Crystal & System & Method & Remark & Result \\
\hline
clean (0001) surface of ruthenium & Se atom (bonded to 3 Ru of the surface) of reacted H2Se (split into Se (on Ru) and 2 × H (on Ru)), surface concentration Γ = 0.99 nm⁻² & PBEsol ΔSCF on r2SCAN+rVV10 geometries & its lab check passed, but had no case like this; its calibration, in a metal, may not carry over; other products may be lower & Se 3d5/2 XPS peak position on a Fermi-referenced binding-energy scale calibrated with one measured line 53.81 eV \\
gaseous diethylselenium (SeEt2) & Se atom (bonded to 2 C), free gas-phase molecule & r2SCAN ΔSCF on r2SCAN+rVV10 geometries & its lab check passed, but lacked some of these elements; its calibration, in a metal, may not carry over & selenium 3d5/2 ionisation energy referred to the vacuum level and calibrated against one measured line 60.76 eV \\
hydroxylated m-HfO₂(-111) with terminal and bridging OH coverages of 2.3 and 2.3 nm⁻² & Se atom (in HSe; bonded to H, and to Hf of the surface; accepting an H bond from O) of reacted H2Se (split into HSe (on Hf) and H (on O)), surface concentration Γ = 0.76 nm⁻² & r2SCAN ΔSCF on r2SCAN+rVV10 geometries & its lab check passed, but had no case like this; its calibration, in a metal, may not carry over; other products may be lower & Se 3d5/2 XPS binding energy referred to the vacuum level of the surface before adsorption and calibrated to a single measured peak 59.01 eV \\
bare α-Al2O3(0001) & Se atom (in HSe; bonded to H, and to Al of the surface) of reacted H2Se (split into HSe (on Al) and H (on O)), coverage 0.73 per nm² & r2SCAN ΔSCF on r2SCAN+rVV10 geometries & its lab check passed, but had no case like this; its calibration, in a metal, may not carry over; other products may be lower & Se 3d5/2 XPS binding energy referred to the vacuum level of the surface before adsorption and calibrated to a single measured peak 59.43 eV \\